compound	symmetry	theory	theoretical excess of the least direct gap over the band gap by DD-RSH-CAM [eV]
CsSc2SbO6	R-3	DD-RSH-CAM with spin-orbit coupling	0.49